We ran HSE03 on Ba2Ir3O9 (I23) and found that its DOS within ~0.4 eV of EF is 0.367 states/eV per atom.

We ran PBEsol on a neutral N vacancy in Mg3AuN (Pm-3m) (40-atom cell) (remark: doubtful) and found that its DOS within ~0.4 eV of EF is 0.311 states/eV per atom.

We ran PBEsol on Nb3Si2 (P4/mbm) and found that its DOS within ~0.4 eV of EF is 0.595 states/eV per atom.

When Fe substituting for Co in La5Co2Sn (Fmmm) (1 in 8) is calculated with r2SCAN, the DOS within ~0.4 eV of EF is 0.918 states/eV per atom.